When the reaction MoF5(g) + 27/4 SiH2I2(g) → MoSi2(s) + 1/4 SiF4(g) + 4 SiFI3(g) + 1/2 SiHI3(g) + 13/2 H2(g) is calculated with RPBE//rev-vdW-DF2 (remark: this method missed its lab check, putting depositions too far uphill), the electronic reaction energy is -5.76 eV, the reaction free energy with each gas at 1 bar (200 °C) is -7.02 eV, the reaction free energy with each gas at 1 bar (300 °C) is -7.24 eV and the reaction free energy with each gas at 1 bar (400 °C) is -7.48 eV. We ran rev-vdW-DF2 on the reaction Co(Me-amd)2* → Co(Me-amd)* + Me-amd* on Si-terminated CoSi2(111) precovered with 6.1 Co per nm² (1.49 nm² cell, Me-amd: N,N'-dimethylacetamidinate) (remark: this method missed its lab check on clean surfaces' barriers; the barrier may be too high, as the path starts above the reactants' lowest state; DFT didn't follow the whole path) and found that its activation barrier from the adsorbed reactant is 0.87 eV and its energy of the transition state relative to the gas-phase reactant is -3.29 eV. We ran CCSD(T)//ωB97X-D3(BJ) on the gas-phase ligand exchange InF3 + SiCl4 → InClF2 + SiCl3F (remark: not checked against measurements; part of the path wasn't followed, so the barrier may be higher; its basis overbinds saddles with such heavy atoms, so the barrier is probably too low) and found that its transition-state enthalpy at 298 K (relative to the separated reactants, singlet path) is -23.7 kJ/mol. We ran ωB97M-V//r2SCAN+rVV10 on tBuOH adsorbed on bare monoclinic ZrO2(-111) (coverage 0.75 per nm², reacted: split into C4H9O (on Zr) and H (on O), 1 O-H bond opened) (remark: other products may be lower) and found that its reactive adsorption energy from the gas (negative if exothermic) is -1.67 eV. We ran HSE06 ΔSCF on r2SCAN geometries on a Ga atom (with a share of the trapped electrons; neighbours O at 1.90, 1.93 and 1.98 Å; nearest metal Zn at 2.46 Å; 1.5 Å from the defect) at an O vacancy (charge 0; the missing O was bonded to 1 Ga and 2 Zn; nearest metals Ga at 1.5 Å, Zn at 1.5 Å, Zn at 1.9 Å, Ga at 3.0 Å and Zn at 3.3 Å) in amorphous Ga-Zn oxide (Ga:Zn = 1:2) (remark: not checked against measurements; a learned potential made the glass) and found that its core-level Ga 2p binding-energy shift (relative to its element's mean in the defect-free film) is -0.52 eV. We ran r2SCAN with HSE06 band edges on interstitial Ar in GaAl7N8 (Cm) (an ordered alloy, in the growth that favours it most, with chemical potentials relative to the elements of 0 eV for Ar) (remark: a lower state may be missing; the guest may have taken a host atom's site; an unsure finite-size correction; not checked against measurements) and found that its formation energy with Fermi level at valence band top (charge +3) is 6.46 eV. When an interstitial Cr atom in bromellite (beryllium oxide) is calculated with HSE06 hybrid DFT (remark: a lower state may be missing; less sure for a partly filled d or f shell; the host's gap may be too narrow; the guest may have taken a host atom's site; this method missed its lab check), the transition level above valence band (+1/-1) is 6.88 eV, the transition level below conduction band (+1/-1) is 2.69 eV, the transition level above valence band (-1/-2) is 8.08 eV, the transition level below conduction band (-1/-2) is 1.48 eV, the transition level above valence band (-2/-3) is 8.88 eV and the transition level below conduction band (-2/-3) is 0.69 eV. We ran r2SCAN meta-GGA on Si migration by the vacancy mechanism in Ag (Fm-3m) (on Ag's site, paired with a vacancy of Ag) and found that its Bader charge of Si (in the lowest state) is 0.02 e, its magnetic moment of Si (in the lowest state) is 0 μB, its relaxation volume (in the lowest state) is -8.9 Å³ and its shortest Si-Ag distance (in the lowest state) is 2.80 Å.